Simulation summary

crystal & space group & system & functional & remark & result \\
\hline
NaCl-type neptunium nitride (001) surface & - & film thickness 4.8 Å & LDA & - & density of states within about 0.2 eV of the Fermi energy 3.057 states/eV per atom; degree of spin polarisation around E$_F$ 95.93 % \\
monoclinic Y$_8$C$_4$Bi (110) surface & C2/m & film thickness 10.4 Å & r2SCAN & - & density of states within about 0.2 eV of the Fermi energy 0.719 states/eV per atom \\
NbWMo & - & thin (110)-oriented layer, ~8 Å thick ({10-10} of the parent hexagonal lattice), outermost W replaced by Ta & MS-PBEl & - & density of states within about 0.2 eV of the Fermi energy 0.926 states/eV per atom \\
orthorhombic Sc$_6$Ru$_5$Co (001) surface & Immm & film thickness 6.7 Å & r2SCAN & - & density of states within about 0.2 eV of the Fermi energy 1.055 states/eV per atom \\
cubic MnNiSn & F$\bar{4}$3m & - & HSE06 & - & density of states within about 0.2 eV of the Fermi energy 0.473 states/eV per atom; degree of spin polarisation around E$_F$ -21.11 %; largest local magnetic moment (spin contribution) 4.234 μ_B \\
cubic Zr$_3$Zn$_2$O (001) surface & P4$_1$32 & film thickness 5.4 Å & HSE06 & - & density of states within about 0.2 eV of the Fermi energy 0.523 states/eV per atom \\
tetragonal NiCu$_2$Al & I4/mmm & - & AM05 & - & density of states within about 0.2 eV of the Fermi energy 0.433 states/eV per atom; ⟨v$_F$⟩ 6.814 10⁵ m/s \\
rhombohedral Rh$_3$In$_4$ & R$\bar{3}$m & - & optB88-vdW & - & density of states within about 0.2 eV of the Fermi energy 0.501 states/eV per atom \\
tetragonal ScNiAlN & P4/nmm & - & PBEsol & - & density of states within about 0.2 eV of the Fermi energy 0.442 states/eV per atom \\
orthorhombic Ga$_3$NAsSb (100) surface & Imm2 & film thickness 11.2 Å & MGGAC & - & density of states within about 0.2 eV of the Fermi energy 0.075 states/eV per atom \\
NiS2 & Pnnm & (100) surface, 4.5 Å film & SOGGA & - & density of states within about 0.2 eV of the Fermi energy 0.744 states/eV per atom \\
orthorhombic NbW$_4$Mo & Amm2 & - & HSEsol & - & density of states within about 0.2 eV of the Fermi energy 0.335 states/eV per atom \\
hexagonal V$_4$AuSiC$_2$ (11$\bar{2}$0) surface & P$\bar{6}$m2 & film thickness 5.8 Å & rMS-RPBEl & - & density of states within about 0.2 eV of the Fermi energy 0.815 states/eV per atom \\
TaRhNiCu & I-4m2 & (100) surface, 7.6 Å film & LDA & - & density of states within about 0.2 eV of the Fermi energy 0.865 states/eV per atom \\
monoclinic Ca$_2$PtAu (010) surface & P2$_1$/m & film thickness 4.4 Å & PBEsol & - & density of states within about 0.2 eV of the Fermi energy 0.482 states/eV per atom \\
tetragonal MoRh$_3$Zn$_2$ (110) surface & P4/mmm & film thickness 8.0 Å & optB88-vdW & - & density of states within about 0.2 eV of the Fermi energy 0.643 states/eV per atom \\
orthorhombic Ta$_3$Mo (100) surface & Pmma & film thickness 4.6 Å & PBEsol & - & density of states within about 0.2 eV of the Fermi energy 1.240 states/eV per atom \\
α-lithium iridate (010) surface & C2/m & film thickness 4.2 Å & r2SCAN+rVV10 & - & density of states within about 0.2 eV of the Fermi energy 0.648 states/eV per atom \\
tetragonal Nb$_4$N$_5$ & I4/m & - & LDA & - & density of states within about 0.2 eV of the Fermi energy 0.216 states/eV per atom \\
rhombohedral SrAg$_2$Zn & R$\bar{3}$m & - & r2SCAN & - & density of states within about 0.2 eV of the Fermi energy 0.425 states/eV per atom; ⟨v$_F$⟩ 7.912 10⁵ m/s \\
tetragonal VCo$_4$Ga$_3$ (100) surface & I4/mmm & film thickness 6.0 Å & r2SCAN & doubtful & density of states within about 0.2 eV of the Fermi energy 0.598 states/eV per atom; degree of spin polarisation around E$_F$ -34.00 %; largest local magnetic moment (spin contribution) 1.239 μ_B \\
tetragonal Au$_2$Sn (101) surface & I4/mmm & film thickness 13.6 Å & SOGGA & - & density of states within about 0.2 eV of the Fermi energy 0.317 states/eV per atom \\
tetragonal Pd$_5$Au$_4$Bi & P4/mmm & - & HISS & - & density of states within about 0.2 eV of the Fermi energy 0.234 states/eV per atom \\
BaAuGa$_2$ & - & thin (001)-oriented layer, roughly 14 angstroms thick, using the ordered phase's crystallographic axes, outermost gallium atoms replaced by aluminum & HSE06 & - & density of states within about 0.2 eV of the Fermi energy 0.459 states/eV per atom \\
monoclinic YNb$_2$O$_6$ (010) surface & C2/m & film thickness 5.7 Å & r2SCAN & - & density of states within about 0.2 eV of the Fermi energy 0.262 states/eV per atom \\
Hf$_2$IrSi$_2$ & - & thin (100)-oriented layer, roughly 8 angstroms thick, using the ordered phase's crystallographic axes, outermost iridium atoms replaced by nickel & r2SCAN & - & density of states within about 0.2 eV of the Fermi energy 0.748 states/eV per atom \\
Ag7Cu & P4/mmm & - & vdW-DF3-opt2 & - & density of states within about 0.2 eV of the Fermi energy 0.275 states/eV per atom \\
rhombohedral Ni$_6$ZnGa$_8$ (0001) surface & R$\bar{3}$ & film thickness 9.7 Å & HSE06 & - & density of states within about 0.2 eV of the Fermi energy 0.240 states/eV per atom \\
LaCr2P2 & I4/mmm & - & HSE06 & - & density of states within about 0.2 eV of the Fermi energy 0.377 states/eV per atom; degree of spin polarisation around E$_F$ -22.19 %; largest local magnetic moment (spin contribution) 2.540 μ_B \\
monoclinic rubidium superoxide & C2/c & - & HSE06 & - & density of states within about 0.2 eV of the Fermi energy 0.467 states/eV per atom \\
VPt3Zn2 & - & (110) film, about 8 Å thick ({110} on the underlying tetragonal axes), with Ni for the outermost Pt & r2SCAN & - & density of states within about 0.2 eV of the Fermi energy 0.593 states/eV per atom; degree of spin polarisation around E$_F$ 11.05 %; largest local magnetic moment (spin contribution) 2.350 μ_B \\
hexagonal Sc$_3$Au$_2$CuZn$_3$ & P$\bar{6}$2m & - & LDA & - & density of states within about 0.2 eV of the Fermi energy 0.650 states/eV per atom \\